First-principles data

compound & functional & remark & result \\
\hline
α-Pt₂Si(112)/orthorhombic ZrGe₂(021) junction & r2SCAN+rVV10 & - & work of separation W_sep 2.31 J m⁻²; shortest film–substrate distance 2.40 Å; work function difference (Pt₂Si minus ZrGe₂) 0.65 eV \\
cubic HfO₂(110) (distorted by relaxation)/fcc Au(110) junction & r2SCAN+rVV10 & this method missed its lab check & out-of-plane static dielectric constant of the film material (bulk value) 31.9; clamped-ion bulk permittivity of the film material in the film thickness direction 4.93 \\